| compound | functional | remark | result | experimental value |
|---|---|---|---|---|
| Si(100)–Hf interface | r2SCAN with HSE06 band edges | - | electron barrier 0.117 eV; hole barrier 1.00 eV | Hf on Si: Schottky barrier for electrons = 0.58 eV (300 K), Schottky barrier for holes = 0.9 eV (p-type) |
| I4/mcm Pt3Ge(112) on F-43m VFeSb(110) | r2SCAN+rVV10 with HSE06 band edges | this method failed a lab check: a barrier's change between two metals on one substrate | electron barrier 0.690 eV; hole barrier 0.755 eV | - |
| film of body-centered cubic Ta(110) on orthorhombic AlInN₂(100) [wurtzite (11-20)], fit 2 | r2SCAN+rVV10 with HSE06 band edges | this method failed a lab check: a barrier's change between two metals on one substrate | electron barrier 0.211 eV; hole barrier 2.30 eV | - |
| film of body-centered cubic Ta(110) on trigonal SiO₂(01-11), fit 4 | r2SCAN+rVV10 with HSE06 band edges | this method failed a lab check: a barrier's change between two metals on one substrate | electron barrier 2.79 eV; hole barrier 5.08 eV | - |
| Bi(0001) on MgO(001) (rock salt structure) | r2SCAN+rVV10 with HSE06 band edges | - | electron barrier 4.11 eV | - |
| film of tetragonal CuAl₂(101) on tetragonal K₂HgO₂(101), fit 3 | r2SCAN+rVV10 with HSE06 band edges | this method failed a lab check: a barrier's change between two metals on one substrate | electron barrier 0.439 eV; hole barrier 2.85 eV | - |
| In₂AsP(001)–Ta interface | r2SCAN with HSE06 band edges | this method failed a lab check: a barrier's change between two contacts on one III–V crystal; this method failed a lab check: a barrier's change between two nitrides or other such compounds on Si or Ge | electron barrier -0.0181 eV; hole barrier 0.769 eV | - |
| film of body-centered cubic V(110) on orthorhombic perovskite BaTiO₃(100), fit 2 | r2SCAN+rVV10 with HSE06 band edges | this method failed a lab check: a barrier's change between two metals on one substrate | electron barrier 0.162 eV; hole barrier 3.35 eV | - |
| Cmcm LaRh(010) on Pm-3m RbCaF3(100) | r2SCAN+rVV10 with HSE06 band edges | this method failed a lab check: a barrier's change between two metals on one substrate | electron barrier 1.37 eV; hole barrier 7.34 eV | - |
| Rh(100) contact to 1L-arsenene | r2SCAN+rVV10 with HSE06 band edges | the sheet didn't stay whole; this method failed a lab check: a barrier's change between two contacts, against spectra | electron barrier 0.961 eV; hole barrier 1.14 eV | - |
| film of cubic ScAs(100) on orthorhombic TiP₂S₆(100) | r2SCAN+rVV10 with HSE06 band edges | this method failed a lab check: a barrier's change between two metals on one substrate | electron barrier 0.497 eV; hole barrier 1.83 eV | - |
| film of CsCl-type HoRh(110) on rhombohedral InGaZnO₄(11-20) | r2SCAN+rVV10 with HSE06 band edges | this method failed a lab check: a barrier's change between two metals on one substrate; 4f levels left out | electron barrier -0.144 eV; hole barrier 3.13 eV | - |
| film of hexagonal Mg(10-10) on cubic BeSe(110) | r2SCAN+rVV10 with HSE06 band edges | this method failed a lab check: a barrier's change between two metals on one substrate | electron barrier 1.26 eV; hole barrier 2.08 eV | - |
| film of fcc Cu(100) on cubic Si(100), fit 3 | r2SCAN+rVV10 with HSE06 band edges | this method failed a lab check: a barrier's change between two metals on one substrate | electron barrier 0.598 eV; hole barrier 0.518 eV | Cu on Si: Schottky barrier for electrons = 0.71 eV (n-type), Schottky barrier for holes = 0.46 eV (p-type) |
| Fddd TiGe2(111) on R-3m NaN3(11-20), fit 2 | r2SCAN+rVV10 with HSE06 band edges | this method failed a lab check: a barrier's change between two metals on one substrate | electron barrier 3.24 eV; hole barrier 2.00 eV | - |
| film of 3C-Ag(111) on rhombohedral La₄Ti₃O₁₂(0001) | r2SCAN+rVV10 with HSE06 band edges | this method failed a lab check: a barrier's change between two metals on one substrate | electron barrier 1.19 eV; hole barrier 3.31 eV | - |
| P63/mmc Hf(0001) on I-4 BAsO4(100) | r2SCAN+rVV10 with HSE06 band edges | this method failed a lab check: a barrier's change between two metals on one substrate | electron barrier 1.85 eV; hole barrier 4.89 eV | - |
| Fm-3m NbN(100) on R-3m CuFeO2(01-12) | r2SCAN+rVV10 with HSE06 band edges | this method failed a lab check: a barrier's change between two metals on one substrate | electron barrier 0.726 eV; hole barrier 0.990 eV | - |
| CdSe(0001)–PtGe interface | r2SCAN with HSE06 band edges | this method failed a lab check: a barrier's change between two contacts on one III–V crystal; this method failed a lab check: a barrier's change between two nitrides or other such compounds on Si or Ge | electron barrier 0.298 eV; hole barrier 1.12 eV | - |
| film of cubic Co₂MnSi(110) on orthorhombic Bi₂S₃(100) | r2SCAN+rVV10 with HSE06 band edges | this method failed a lab check: a barrier's change between two metals on one substrate | electron barrier 0.0387 eV; hole barrier 1.59 eV | - |
| Fm-3m Au(111) on Cmcm CsCuO(110) | r2SCAN+rVV10 with HSE06 band edges | this method failed a lab check: a barrier's change between two metals on one substrate | electron barrier 1.57 eV; hole barrier 0.619 eV | - |
| Pm-3m CuAu3(100) on I-42m Cu2WS4(001) | r2SCAN+rVV10 with HSE06 band edges | this method failed a lab check: a barrier's change between two metals on one substrate | electron barrier 0.672 eV; hole barrier 1.63 eV | - |
| film of tetragonal Mn₂Au(001) on rhombohedral NaTlO₂(10-14) | r2SCAN+rVV10 with HSE06 band edges | this method failed a lab check: a barrier's change between two metals on one substrate | electron barrier -0.578 eV; hole barrier 2.40 eV | - |
| Fm-3m VN(100) on Fm-3m CaS(100) | r2SCAN+rVV10 with HSE06 band edges | this method failed a lab check: a barrier's change between two metals on one substrate | electron barrier 1.00 eV; hole barrier 2.39 eV | - |
| AlAs(001)–Ti₅Si₃ interface | r2SCAN with HSE06 band edges | this method failed a lab check: a barrier's change between two contacts on one III–V crystal; this method failed a lab check: a barrier's change between two nitrides or other such compounds on Si or Ge | electron barrier 0.917 eV; hole barrier 1.08 eV | - |
| Fm-3m LaMg3(100) on Cmcm SnSe(010) | r2SCAN+rVV10 with HSE06 band edges | this method failed a lab check: a barrier's change between two metals on one substrate | electron barrier -0.156 eV; hole barrier 0.645 eV | - |
| LaAlO₃(10−14) with a Rh(111) overlayer | r2SCAN+rVV10 with HSE06 band edges | - | electron barrier 2.09 eV | - |
| film of hexagonal NiAs(10-11) on orthorhombic InS(100) | r2SCAN+rVV10 with HSE06 band edges | this method failed a lab check: a barrier's change between two metals on one substrate | electron barrier 0.0555 eV; hole barrier 1.83 eV | - |
| film of body-centered cubic W(110) on monoclinic La₂Si₂O₇(011) | r2SCAN+rVV10 with HSE06 band edges | this method failed a lab check: a barrier's change between two metals on one substrate | electron barrier 2.79 eV; hole barrier 4.16 eV | - |
| Pt(100) contact to 1L-GeSe | r2SCAN+rVV10 with HSE06 band edges | the sheet didn't stay whole; this method failed a lab check: a barrier's change between two contacts, against spectra | electron barrier 0.822 eV; hole barrier 1.05 eV | - |
| SiGe(110)–Er interface | r2SCAN with HSE06 band edges | this method failed a lab check: a barrier's change between two contacts on one III–V crystal; this method failed a lab check: a barrier's change between two nitrides or other such compounds on Si or Ge; 4f levels left out | electron barrier 0.529 eV; hole barrier 0.505 eV | - |
| film of MgCu2-type YNi₂(100) on cubic ZnS(100) | r2SCAN+rVV10 with HSE06 band edges | this method failed a lab check: a barrier's change between two metals on one substrate | electron barrier 1.24 eV; hole barrier 2.16 eV | - |